- amorphous InGaZnO4 of low density (4.75 g/cm³), In atom (with a share of the trapped electrons; neighbours O at 2.11, 2.13 and 2.21 Å; nearest metal Zn at 2.53 Å; 1.99 Å from the defect) at an O vacancy (charge 0; the missing O was bonded to 1 In and 2 Zn; nearest metals In at 2.0 Å, Zn at 2.2 Å, Zn at 2.6 Å, Ga at 3.1 Å and Ga at 3.3 Å): r2SCAN meta-GGA (remark: not checked against measurements; a learned potential made the glass; includes a lasting rearrangement of the glass; with the core hole its sign may differ) initial-state In 1s binding-energy shift (relative to its element's mean in the defect-free film) 0.04 eV, initial-state In 1s binding-energy shift (relative to the same atom without the defect) 0.49 eV
- In-Ga-Zn oxide (amorphous, 2:1:1 metal atomic ratio), In atom (bonded to 5 O and 1 H; to 5 O without the defect; 1.95 Å from the defect) at an O vacancy holding one H (charge -1; as H on metal; the missing O was bonded to 1 In and 2 Ga; nearest metals Ga at 1.9 Å, In at 2.0 Å, Ga at 2.7 Å, Zn at 3.1 Å and Zn at 3.3 Å): r2SCAN meta-GGA (remark: not checked against measurements; a learned potential made the glass; it may ionize in a larger cell; metals trap two of the electrons, and in HSE06 such forms are almost never as stable as charge +1; without the cell's charged background, about 0.2 eV higher per unit of positive charge; with the core hole its sign may differ) initial-state In 1s binding-energy shift (relative to its element's mean in the defect-free film) 0.75 eV, initial-state In 1s binding-energy shift (relative to the same atom without the defect) 0.46 eV